Computed values

r2SCAN meta-GGA gives a (001) film of Au6Cu5In (about 13 Å thick ({110} on the underlying cubic axes), with Pt for the outermost Au) a vacuum work function of 5.08 eV.
BEEF-vdW predicts that the (11-20) surface plane of rhombohedral AuSn<sub>2</sub>Sb (space group R3m, no. 160) (4.1 Å film) has a vacuum work function of 4.80 eV.
r2SCAN meta-GGA predicts that the (001) surface plane of orthorhombic MgTi<sub>4</sub>N<sub>5</sub> (space group Immm, no. 71) (22.4 Å film) has a vacuum work function of 3.16 eV.
r2SCAN+rVV10 gives neutral Pd on the vanadium site (Pd<sub>V</sub>) in tetragonal V<sub>2</sub>PdCu (space group P4/mmm, no. 123) (32-atom cell, from the pure elements) an E<sub>form</sub> of -0.10 eV.
r2SCAN meta-GGA predicts that a neutral Al vacancy defect (VAl) in CrVO4-type AlPO<sub>4</sub> (48-atom cell, from the pure elements) has an E<sub>form</sub> of 12.75 eV.
r2SCAN meta-GGA predicts that rhombohedral Cs<sub>5</sub>AuAsP (space group R3m, no. 160) has a m<sub>e</sub>* of 0.44 m₀.
r2SCAN meta-GGA gives ZnInNO (space group Pca21) a formation energy per atom of -0.83 eV atom⁻¹.
r2SCAN+SOC gives tetragonal Zr<sub>4</sub>AuIn<sub>3</sub> (space group P4/mmm, no. 123) an electronic DOS in a window of about ±0.4 eV centered on the Fermi energy of 0.620 states/eV per atom.
GGA-PBEsol gives a Sb-on-S substitution (Sb<sub>S</sub>) (site 2 of 4) in monoclinic RbVP<sub>2</sub>S<sub>7</sub> (space group C2, no. 5) (1 in 28) a M<sub>tot</sub> per cell of 7 Bohr magnetons and a maximum spin magnetic moment on a single atom of 1.661 Bohr magnetons.
SevenNet-l3i5 (machine-learned potential) gives hexagonal K<sub>2</sub>HfH<sub>6</sub> (space group P-62m, no. 189) a Voigt–Reuss–Hill shear modulus of 19.22 GPa, a polycrystalline Young's modulus (Hill) of 47.20 GPa, an elastic stiffness coefficient c<sub>11</sub> of 55.54 GPa, an elastic stiffness coefficient c<sub>12</sub> of 20.80 GPa, an elastic stiffness coefficient c<sub>13</sub> of 5.22 GPa and an elastic stiffness coefficient c<sub>33</sub> of 88.05 GPa.
r2SCAN+SOC predicts that orthorhombic Pb<sub>2</sub>CdSSe<sub>2</sub> (space group Imm2, no. 44) (remark: doubtful) has a m<sub>e</sub>* of 0.24 m₀.
WC gives trigonal YZr<sub>3</sub>Al<sub>8</sub> (space group P3m1, no. 156) an electronic DOS in a window of about ±0.4 eV centered on the Fermi energy of 0.426 states/eV per atom.
GGA-PBEsol predicts that the (10-10) surface plane of trigonal Fe<sub>2</sub>Co<sub>2</sub>PtNi (space group P-3m1, no. 164) (14.0 Å film) has a vacuum work function of 4.51 eV.
HSE06 hybrid DFT predicts that the (100) surface plane of orthorhombic Ca<sub>2</sub>Pd<sub>2</sub>Cu (space group Fdd2, no. 43) (4.8 Å film) has a calculated band gap E<sub>g</sub> of 0.00 eV.
AM05 gives Hg2SnGeAs3P (space group P1) (remark: doubtful: it includes the strain energy of another functional's geometry) a mixing energy relative to Hg<sub>2</sub>SnGeAs<sub>4</sub> and Hg<sub>2</sub>SnGeP<sub>4</sub> in the I-4 structure of 0.508 meV per atom.
HSE06 hybrid DFT predicts that rhombohedral Y<sub>7</sub>RuI<sub>12</sub> (space group R-3, no. 148) has a maximum spin magnetic moment on a single atom of 0.095 Bohr magnetons.